Simulation summary

We ran r²SCAN on C substituting for Si at the coincidence interface of C54 TiSi2(001) with bcc Ta(110) (one solute atom per 1.18 nm², matched at 6:15 surface cells, rotated by 10.7°, Ta strained by 1.6% and 0.2%, with a the shortest axis and c the longest) (remark: not checked against measurements; an idealized interface, with no sites tried inside the Ta; a lower, rearranged form isn't counted; the conductor would break within itself first) and found that its free-surface segregation energy from its most stable form, off the lattice sites beside an empty Si site, in bulk TiSi2 (negative if bound) (solute on the TiSi2 fracture surface) is -3.15 eV.